Calculated properties

## AlGaIn₂Sb₄ (space group R3m), neutral vacant Sb site (next to 1 Ga and 3 In), 32-atom cell
DFT (PBE) results
mean outward shift of the defect site's first shell of neighbours: -0.140 Å
largest shift of a host atom: 0.451 Å

## ZnHgSSe (space group R3m), $\mathrm{Se_{S}}^{0}$, supercell size: 28 atoms
DFT (PBE) results
mean outward shift of the defect site's first shell of neighbours: 0.087 Å
largest shift of a host atom: 0.108 Å

## GeBiSb3Te7 (space group P3m1), neutral Te vacancy (site 5 of 7), 36-atom cell
rev-vdW-DF2 results
mean outward shift of the defect site's first shell of neighbours: -0.083 Å
largest shift of a host atom: 0.818 Å

## Ga2Al3AsSb4 (space group Cm), neutral Al vacancy (site 1 of 3), 30-atom cell
DFT (PBEsol) results
mean outward shift of the defect site's first shell of neighbours: -0.388 Å
largest shift of a host atom: 0.415 Å

## InGa3AlSb5 (space group Imm2), neutral Al-on-Sb antisite (site 5 of 5), 30-atom cell
DFT (PBE) results
mean outward shift of the defect site's first shell of neighbours: -0.138 Å
largest shift of a host atom: 0.164 Å

## Ta4CN (space group P-3m1), neutral N-on-C antisite, 24-atom cell
DFT (PBEsol) results
mean outward shift of the defect site's first shell of neighbours: -0.001 Å
largest shift of a host atom: 0.006 Å

## HgRu$_2$Si (space group P4/mmm), $\mathrm{Ru_{Si}}^{0}$, supercell size: 32 atoms
DFT (PBEsol) results
mean outward shift of the defect site's first shell of neighbours: 0.088 Å
largest shift of a host atom: 0.089 Å

## GeSi$_5$N$_8$ (space group I$\bar{4}$), $\mathrm{V_{Si}}^{0}$ (site 2 of 2), supercell size: 28 atoms
DFT (PBEsol) results
mean outward shift of the defect site's first shell of neighbours: 0.183 Å
largest shift of a host atom: 0.228 Å

## GaLiS$_2$ (space group P3m1), $\mathrm{V_{S}}^{0}$ (next to 1 Ga and 3 Li), supercell size: 36 atoms
DFT (PBEsol) results
mean outward shift of the defect site's first shell of neighbours: -0.131 Å
largest shift of a host atom: 0.541 Å

## Al$_6$InP$_7$ (space group Cm), $\mathrm{V_{P}}^{0}$ (site 5 of 7), supercell size: 42 atoms
DFT (PBEsol) results
mean outward shift of the defect site's first shell of neighbours: -0.218 Å
largest shift of a host atom: 0.412 Å

## SnGeS$_4$ (space group P3m1), $\mathrm{Sn_{Ge}}^{0}$, supercell size: 24 atoms
r2SCAN+D3(BJ) results
mean outward shift of the defect site's first shell of neighbours: 0.097 Å
largest shift of a host atom: 0.099 Å

## Ga$_2$In$_2$P$_3$As (space group Pmm2), $\mathrm{As_{P}}^{0}$ (site 2 of 2), supercell size: 32 atoms
DFT (PBEsol) results
mean outward shift of the defect site's first shell of neighbours: 0.065 Å
largest shift of a host atom: 0.068 Å

## Ga$_4$Te$_2$SeS (space group P3m1), $\mathrm{Ga_{Te}}^{0}$ (site 1 of 2), supercell size: 32 atoms
PBE+D3(BJ) results
mean outward shift of the defect site's first shell of neighbours: -0.179 Å
largest shift of a host atom: 0.180 Å

## Cd₄SSeTe₂ (space group P3m1), neutral vacant Te site (site 1 of 2), 32-atom cell
DFT (PBE) results
mean outward shift of the defect site's first shell of neighbours: -0.231 Å
largest shift of a host atom: 0.821 Å

## AuNaF$_4$ (space group I4/mcm), $\mathrm{V_{Au}}^{0}$, supercell size: 24 atoms
DFT (PBE) results
mean outward shift of the defect site's first shell of neighbours: 0.069 Å
largest shift of a host atom: 1.140 Å

## SnSi$_7$Ge$_8$ (space group Pm), $\mathrm{V_{Ge}}^{0}$ (site 5 of 8), supercell size: 32 atoms
DFT (PBEsol) results
mean outward shift of the defect site's first shell of neighbours: -0.607 Å
largest shift of a host atom: 2.074 Å